amorphous phase of In-Ga-Zn-O with 5:1:6 cation stoichiometry, In atom (bonded to 5 O; 3.72 Å from the defect) at an O vacancy holding one H (charge +1; as H on metal; the missing O was bonded to 1 In and 3 Zn; nearest metals Zn at 1.8 Å, In at 2.1 Å, Zn at 2.4 Å, Zn at 2.4 Å and In at 3.6 Å) / LAK on r2SCAN geometries (remark: such values missed their lab check, which had only other elements; a learned potential made the glass) / ¹¹⁵In quadrupolar coupling constant C_Q 105 MHz
am-Ga2O3, Ga atom (neighbours O at 1.85, 1.89, 1.91 and 2.28 Å; H at 1.59 Å; nearest metal Ga at 2.91 Å; 1.59 Å from the defect) at an O vacancy holding one H (charge +1; as H on metal; the missing O was bonded to 3 Ga; nearest metals Ga at 1.8 Å, Ga at 2.0 Å, Ga at 2.3 Å, Ga at 3.1 Å and Ga at 3.2 Å) / r2SCAN meta-GGA (remark: not checked against measurements; a learned potential made the glass; without the cell's charged background, about 0.2 eV higher per unit of positive charge; with the core hole its sign may differ) / initial-state Ga 1s binding energy relative to the average for gallium in the defect-free film -0.18 eV / Ga 1s BE shift (initial state only, same atom, defective minus pristine) -0.34 eV